r2SCAN with HSE06 band edges gives interstitial Sn (Sn_i) in Ca6 O8 Sn1 in Fm-3m (under the most favorable growth conditions for the defect) a defect formation energy at mid-gap of 0.45 eV.